1. rearranged form of amorphous InGaZnO4 with OH, recoil ejection of OH from the surface, kick along the outward normal to the group OH as a whole, which has 1 O-Ga bond to the surface and whose O lies 1.33 Å below the highest atom, 1.16 nm² cell at 0 K: r2SCAN molecular dynamics (remark: not checked against measurements; a learned potential made the glass) estimated asymptotic outward kinetic energy of OH for an initial recoil energy of 5.413 eV 0.21 eV, estimated asymptotic outward kinetic energy of OH for an initial recoil energy of 6.722 eV 1.68 eV
2. α-quartz SiO2(0001) with 9.7 geminal silanols per nm², recoil ejection of OH from the surface, whole OH group kicked along the outward surface normal, 1 O–Si bond to the surface, group's O atom 0.01 Å below the topmost atom, 1.44 nm² cell, 0 K: r2SCAN molecular dynamics (remark: not checked against measurements) estimated asymptotic outward kinetic energy of OH for an initial recoil energy of 8.136 eV 0.39 eV, estimated asymptotic outward kinetic energy of OH for an initial recoil energy of 9.208 eV 1.62 eV